{"compound": "Be on Mo's site in amorphous MoN", "system": "mean over sites", "method": "RPBE on r²SCAN geometries", "remark": "not checked against measurements; a learned potential made the glass; other atoms move most in some hops; sites were chosen for an easy hop of the host's atom", "activation barrier for a jump into an adjacent vacant Mo site [eV]": 0.60}
{"compound": "tantalum carbide (TaC)", "space_group": "Fm-3m", "system": "suspended (100)-oriented film, 1.79 nm in thickness,, 8-atomic-layer-thick film", "method": "PBEsol on rescaled r²SCAN geometries", "remark": "not checked against measurements", "E − E_bulk per atom at 0 K [eV per atom]": 0.139, "excess energy normalized by the nominal surface area at 0 K [J/m²]": 1.80}
{"compound": "low-density a-InGaZnO4 (ρ = 4.75 g/cm³)", "system": "O atom (bonded to 1 In and 2 Zn; to 2 In and 2 Zn without the defect; 3.98 Å from the defect) at interstitial H (charge -1; as a hydroxyl; nearest metals Zn at 2.6 Å, Zn at 2.7 Å, In at 3.0 Å, Ga at 3.5 Å and In at 3.8 Å)", "method": "HSE06 on r²SCAN geometries", "remark": "such values missed their lab check; a learned potential made the glass; the structure isn't a minimum in HSE06; metals trap two of the electrons, and in HSE06 such forms are almost never as stable as charge +1; includes a lasting rearrangement of the glass", "¹⁷O quadrupolar coupling constant C_Q [MHz]": -3.56}
{"compound": "tetragonal TiSrO3", "system": "Cr-for-Ti substitution (CrTi), q = +1, S = 1/2, approximately C1 symmetry", "method": "PBEsol on HSE06 geometries", "remark": "some of the distortion may be the host's own", "total spin population on the Cr atoms [electrons]": 0.90, "total spin population on the O atoms [electrons]": 0.07, "total spin population on the Sr atoms [electrons]": 0.01, "total spin population on the Ti atoms [electrons]": 0.03}
{"compound": "P_Ni at the (111) twin boundary of MnP-type NiSi", "system": "Ni substitutional site, 2.5 Å off the boundary plane, 1 solute/1.14 nm²", "method": "r2SCAN", "remark": "not checked against measurements", "E_seg vs. substitutional solute in bulk NiSi (E_seg < 0: segregation favored) [eV]": -0.55}
{"compound": "amorphous Ga-Zn oxide (Ga:Zn = 1:2)", "system": "O atom (neighbours Zn at 1.95 Å (which has 3 O), Zn at 1.99 Å (4 O), Ga at 2.06 Å (5 O), Zn at 2.11 Å (5 O); 2.63 Å from the defect) at an O vacancy (charge +2; the missing O was bonded to 4 Zn; nearest metals Zn at 2.2 Å, Zn at 2.6 Å, Zn at 2.8 Å, Ga at 3.1 Å and Zn at 3.3 Å)", "method": "r²SCAN ΔSCF", "remark": "not checked against measurements; a learned potential made the glass; includes a lasting rearrangement of the glass; without the cell's charged background, about 0.2 eV higher per unit of positive charge", "XPS chemical shift ΔEb of the O 1s level relative to its mean in the defect-free film [eV]": 0.06}
{"compound": "amorphous Ga2O3", "system": "O atom (neighbours Ga at 1.86 Å (which has 4 O), Ga at 1.87 Å (4 O), Ga at 1.90 Å (4 O)), non-defective cell, melt-quench realization 7, spectrum broadened by 1 eV, photon energies calibrated using the experimental ZnO peak", "method": "r²SCAN with half a core hole", "remark": "not checked against measurements; a learned potential made the glass", "O K-edge absorption cross section at the 1st of 2 peaks [Mb]": 0.93, "σ_abs at O K-edge peak 2 of 2 [Mb]": 1.55}
{"compound": "F-terminated bixbyite Y2O3(111) (3.1 F nm⁻²)", "system": "ligand transfer F* + AlCl(CH3)2 → CH3* + AlFCl(CH3), which hands CH3 to a top Y atom (originally bonded to 3 O and 3 F), cell area 1.94 nm²", "method": "rev-vdW-DF2//r²SCAN+rVV10", "remark": "not checked against measurements; the reagent may bind far more strongly at the surface's O", "adsorption energy before reaction (negative if bound) [eV]": -2.02}
{"compound": "precursor complex in the gas-phase ligand metathesis of SiH3N(CH3)2 with BBr3 giving SiH2BrN(CH3)2 and BHBr2", "system": "spin-zero state", "method": "ωB97X-D3(BJ)", "ΔS(298 K, 1 bar) relative to separated reactants [J/(mol K)]": -196.4, "d(N–B) of the additional bond between the reactants [Å]": 1.61, "Mayer bond order for the additional inter-reactant N-B bond": 0.84, "net charge of the first reactant fragment from Hirshfeld population analysis [e]": 0.33}
{"compound": "TiO2(101) (anatase, clean surface)", "system": "intact adsorbed CoCp(CO)2, adsorbed at an areal density of 0.86/nm²", "method": "r²SCAN on r²SCAN+rVV10 geometries", "change in the vacuum energy level from the adsorbate-free to the adsorbate-covered surface [eV]": -0.83}
{"compound": "gallium nitride (GaN)", "system": "Mo-for-Ga substitution (MoGa), charge +2, spin 1/2, about Cs symmetry, nucleus: Mo with 4 N at 1.90 to 1.93 Å, part of the defect and with the most spin", "method": "PBEsol on HSE06 geometries", "remark": "not checked against measurements", "quadrupole coupling constant e²qQ/h of ⁹⁵Mo [MHz]": -5.69}
{"compound": "thermal HfSi ALD on Si-terminated HfSi(210) (b < c < a) using a HfBr4/SiH2I2 pulse sequence", "system": "doses: 10 Pa for 2 s then 100 Pa for 10 s, with 5 s purges", "method": "a mean-field microkinetic model on RPBE//rev-vdW-DF2 (worse than guessing on published processes)", "remark": "this model missed its lab check; some by-products' volatility is assumed; no growth of HfSi; that may be false, as this functional puts deposition too far uphill", "net growth per cycle (GPC) of Hf at 100 °C [atoms/nm²]": 0.00, "net growth per cycle (GPC) of Si at 100 °C [atoms/nm²]": 0.00, "net growth per cycle (GPC) of Hf at 200 °C [atoms/nm²]": 0.00, "net growth per cycle (GPC) of Si at 200 °C [atoms/nm²]": 0.00, "net growth per cycle (GPC) of Hf at 300 °C [atoms/nm²]": 0.00, "net growth per cycle (GPC) of Si at 300 °C [atoms/nm²]": 0.00}
{"compound": "Si", "system": "Au at a substitutional site paired with Se at a substitutional site (AuSi–SeSi), charge +2, spin 1/2, about Cs symmetry, nucleus: Si with 4 Si at 2.34 to 2.37 Å, 6.08 Å from the atom with the most spin, mean of 2 alike", "method": "HSE06", "remark": "the isotropic part lacks core polarization", "smallest-magnitude principal value of the ²⁹Si hyperfine tensor [MHz]": -8.55, "intermediate-magnitude principal value of the ²⁹Si hyperfine tensor [MHz]": -9.53, "silicon-29 hyperfine interaction along the principal axis of strongest coupling [MHz]": -23.1}
{"compound": "an adatom of Co on free-standing monolayer 1T-HfS2", "method": "HSE06", "remark": "a carrier spreads over the cell; such sites, shapes and spins missed their lab check", "distance from Co to the nearest S atom, charge state q = 0 [Å]": 2.25, "Co height above the top atomic layer in charge state 0 [Å]": 0.63, "QB(Co) at q = 0 [e]": 0.60}
{"compound": "perovskite BaZrO3:(Bi,K) with 1 Bi and 1 K on the Ba sublattice, 8 formula units", "system": "most stable configuration found, fully relaxed, Pm symmetry, pseudocubic a ≤ b ≤ c, clamped single-domain values at 0 K", "method": "PBEsol", "remark": "the same calculation in r2SCAN+rVV10 missed its lab check; the cell is polar, so this may be a frozen ferroelectric's response", "smallest principal component of the static permittivity tensor": 36.6, "second-largest eigenvalue of the total (electronic + ionic) dielectric tensor": 45.8, "largest principal zero-frequency dielectric constant": 51.3}
{"compound": "OH/NH-terminated β-Si3N4(0001) (6.0 OH/nm², 6.0 NH/nm²)", "system": "etch step (*N)SiF3 + HCl(g) → *NH + SiClF3(g) (HCl breaking the last Si-N back bond; once the site has reacted with 2 HF), in-plane cell area of 1.50 nm²", "method": "transition-state theory on HSE06-D3(BJ)//r²SCAN+rVV10", "remark": "r2SCAN+rVV10 missed its lab check on barriers; a higher saddle may lie on the way; a proton is already shared or passed in the adsorbed state; other bonds change too; the reference surface relaxed to a lower form; the surface is metastable, as it has a lower form", "log10 of the elementary-step rate constant in s⁻¹ from the adsorbed state at T = 25 °C": -10.9, "log10 of the elementary-step rate constant in s⁻¹ from the adsorbed state at T = 250 °C": -0.7, "log10 of the elementary-step rate constant in s⁻¹ from the adsorbed state at T = 600 °C": 4.8}
{"compound": "bare θ-TaN(0001), ending in Ta", "system": "surface Ta atom (bonded to H and 3 N; level with the adsorbate-free surface's top heavy atom) beside reacted acetic acid (split into C2H3O (on Ta), O (on Ta) and H (on Ta)), adsorbed at an areal density of 1.12/nm²", "method": "RPBE ΔSCF on r²SCAN+rVV10 geometries", "remark": "its lab check passed, but had no case like this; the surface is metastable, as it has a lower form; other products may be lower", "Ta 4f7/2 BE shift from the substrate signal [eV]": -0.69}
{"compound": "reaction Ir(hfac)(CO)2(g) + 1/2 Si2H6(g) → Ir(s) + SiH3OC(CF3)(CHC(CF3)(O))(g) + 2 CO(g)", "system": "hfac: hexafluoroacetylacetonate", "method": "r²SCAN+rVV10//rev-vdW-DF2", "remark": "this method missed its lab check, putting depositions too far uphill", "E_elec(products) − E_elec(reactants) [eV]": 0.86, "reaction free energy at 200 °C with each gas at 1 bar [eV]": -0.34, "reaction free energy at 300 °C with each gas at 1 bar [eV]": -0.58, "reaction free energy at 400 °C with each gas at 1 bar [eV]": -0.81}
{"compound": "Cs adatom on suspended single-layer 1H-MoS2 with a single Nb_Mo substitution", "system": "adsorption minimum, periodically repeated 81-atom sheet", "method": "HSE06+rVV10 on r²SCAN+rVV10 geometries", "HOMO energy referenced to vacuum at the atom-bearing face [eV]": -5.15, "absolute LUMO level on the vacuum scale, atom side [eV]": -3.01}
{"compound": "the reaction AlH2(acac)* → AlH(acac)* + H* on Al/Cu-terminated η2-CuAl(001) (axes b < c < a)", "system": "acac: acetylacetonate", "method": "rev-vdW-DF2", "remark": "this method missed its lab check", "Ea from the adsorbed reactant [eV]": 0.58, "apparent activation energy relative to the gas-phase reactant [eV]": -2.13}
{"compound": "first intermediate species in the splitting of the Al–P linkage of Al(OH)2(H2O)–PH2 (a molecular cluster model of AlP) by HF attack in water", "system": "3 further explicit waters, etchant at 1 mol/L, a path on which the metal first binds the new group; at this point: with the bond whole and a new group other than water on the metal", "method": "ωB97M-V/SMD//B3LYP-D4", "Wiberg bond order (WBO) of the aluminum–phosphorus bond to the leaving group": 0.83, "intrinsic atomic orbital partial charge on the central aluminum atom [e]": 1.38, "partial charge on the leaving phosphorus from intrinsic atomic orbital analysis [e]": -0.37, "Wiberg bond order (WBO) of the new aluminum–fluorine bond": 0.52}
{"compound": "a-HfO2 on a-In2O3", "system": "In atom (bonded to 6 O at 2.11 to 2.32 Å; 4.3 Å from the defect's centre; 2.1 Å into the amorphous In2O3 from the interface) at an In vacancy with added 3 H (charge +6; 3.0 Å into the amorphous In2O3 from the interface) in a stack", "method": "PBEsol ΔSCF on HSE06 geometries", "remark": "atoms' shifts narrowly missed their lab check; one small model of the interface; includes a wider rearrangement of the stack; an unsure alignment", "XPS binding-energy shift of In 3d from the same atom's defect-free value [eV]": 0.92, "In 3d binding-energy shift excluding final-state screening, vs. the same atom with no defect [eV]": 0.91, "screening part of the defect-induced In 3d core-level shift (same atom, with vs. without the defect) [eV]": 0.01}
{"compound": "intermediate of the gas-phase ligand exchange Sc(Me-amd)Cp2 + AlH3 → ScH(Me-amd)Cp + AlH2Cp", "system": "singlet, with both the old and the new bonds; Me-amd: N,N'-dimethylacetamidinate", "method": "ωB97X-D3(BJ)", "r(Sc–C) of the scissile bond [Å]": 2.46, "MBO(Sc–C) for the bond broken during the reaction": 0.63, "r(Al–H) of the scissile bond [Å]": 1.64, "MBO(Al–H) for the bond broken during the reaction": 0.57, "Sc–H distance (bond formed in the reaction) [Å]": 1.98, "Mayer bond order of the Sc–H bond formed in the reaction": 0.39}
{"compound": "reaction Co(acac)3* → Co(acac)2* + acac* on Si-terminated CoSi2(111) precovered with 4.0 Si per nm²", "system": "1.49 nm² cell, acac: acetylacetonate", "method": "harmonic transition-state theory on optB88-vdW//rev-vdW-DF2", "remark": "the same calculation in rev-vdW-DF2 missed its lab check on clean surfaces' barriers; DFT didn't follow the whole path", "base-10 logarithm of the forward reaction rate constant in s⁻¹ at 200 °C": 10.1, "base-10 logarithm of the forward reaction rate constant in s⁻¹ at 300 °C": 10.5, "base-10 logarithm of the forward reaction rate constant in s⁻¹ at 400 °C": 10.7, "log₁₀ of the surface reaction probability per collision from the gas phase at 300 °C": 0.0}
{"compound": "aqueous Si-N bond scission in Si(NH2)2F-NHSiH3 (a cluster representing silicon nitride) by H3PO4 in the presence of H3O⁺", "system": "with 3 extra water molecules treated explicitly, 1 mol L⁻¹ preassembled etchant, via an associative pathway", "method": "r²SCAN-D4/SMD//B3LYP-D4", "remark": "this method missed its lab check", "ΔG(TS4) vs. separated reactants (H transfer, 25 °C) [kJ/mol]": -82.5, "ΔG‡ of the Si-N bond-breaking transition state TS6 with respect to the separated reactants at 25 °C [kJ/mol]": -83.7}
{"compound": "the gas-phase protolysis Zr(NH2)Cl3 + NH3 → Zr(NH2)2Cl2 + HCl", "method": "ωB97M-V//ωB97X-D3(BJ)", "remark": "this method missed its lab check on transition metals' reaction enthalpies", "ΔH_rxn at 298 K [kJ/mol]": 82.0, "ΔrG(100 °C, 1 bar) [kJ/mol]": 87.4, "ΔrG(200 °C, 1 bar) [kJ/mol]": 88.2, "ΔrG(300 °C, 1 bar) [kJ/mol]": 88.7, "ΔrG(400 °C, 1 bar) [kJ/mol]": 89.0}
{"compound": "α-cristobalite SiO2(101) with 4.9 single silanols per nm²", "system": "band of the O-H stretch of weakly hydrogen-bonded OH bonded to Si (the highest in wavenumber of 3 such; one mode per cell) at the reacting site after the step Hf-O-H* + TiCl4 → Hf-O-TiCl3* + HCl (earlier: HfCl4 binds at O-H and loses Cl as HCl, then H2O replaces the grafted group's Cl with OH, releasing HCl (three times)), 1.6 nm² cell", "method": "PBEsol", "remark": "not checked against measurements; the product may have lower forms", "IR intensity per cell with the field normal to the surface [km/mol]": 13}
{"compound": "Ge–Ge bond rupture on OH⁻ attack in aqueous medium (germanium represented by the cluster GeH2(GeH3)–GeH3)", "system": "no extra explicit H2O, [etchant] = 1 M, associative mechanism", "method": "DLPNO-CCSD(T)/CBS//B3LYP-D4 plus ωB97M-V/SMD solvation", "remark": "this method missed its lab check; with so few waters the separated reactants lie too high, so the etchant seems too reactive", "Gibbs free energy of the reactant complex relative to the separated reactants at 25 °C [kJ/mol]": 19.1, "free energy of the Ge–O bond-forming transition state TS1 relative to the isolated reactants at 25 °C [kJ/mol]": 52.6, "relative Gibbs energy of intermediate 1 (adduct, 25 °C, separated reactants = 0) [kJ/mol]": 46.2, "Gibbs free energy ΔG at 25 °C of the second transition state, in which the Ge–Ge bond breaks, referenced to infinitely separated reactants [kJ/mol]": 80.7, "Gibbs free energy change at 25 °C from the separated reactants to the second intermediate, with the bond broken and a new group bonded to the central atom [kJ/mol]": 30.1, "free energy of the H-transfer transition state TS3 relative to the isolated reactants at 25 °C [kJ/mol]": 72.0}
{"compound": "alpha-Al2O3", "space_group": "R-3c", "system": "Hf on Al's site next to interstitial H, in its lowest form at each charge", "method": "HSE06", "remark": "the pair may not be bound; not checked against measurements", "(0/2+) transition level above the valence band [eV]": 4.28, "pressure derivative of the (+2/0) level position above the valence-band maximum [meV/GPa]": -12, "rate of change with pressure of EC − ET for the (+2/0) level [meV/GPa]": 63}
{"compound": "4H-SiC(0001), otherwise H-terminated", "system": "reaction SiF4(g) → SiF3* + F* (dissociative adsorption) at two neighbouring top atoms (bare Si and bare Si), surface supercell of 0.98 nm²", "method": "ωB97M-V//r²SCAN+rVV10", "remark": "not checked against measurements; its electronic state is in doubt", "overall reaction energy, from the separated reactants to the product [eV]": -3.30}
{"compound": "diamond (C)", "system": "Mg at a substitutional site (MgC), net magnetization 1 μB (q = -1), 0 μB (q = -2)", "method": "r2SCAN", "configuration-coordinate difference ΔQ between the q = -1 and q = -2 equilibrium geometries [amu^½ Å]": 0.19, "largest atom displacement on changing charge state, -1/-2 [Å]": 0.02}
{"compound": "the aqueous cleavage of the Al-P bond of Al(OH)2(H2O)-PH2 (a cluster model of AlP) by HF", "system": "3 further explicit waters, etchant at 1 mol/L, an alternative to the lowest path found, direct path with no adduct", "method": "r²SCAN-D4/SMD//B3LYP-D4", "remark": "this method missed its lab check; the metal has fewer neighbors than in many solids, so may react far more easily than its film; the metal may hold too few waters; ωB97M-V's barriers on metals are below measured ones", "Gibbs energy of activation at 25 °C taken as the largest increase from the reactants or any preceding minimum [kJ/mol]": 43.2}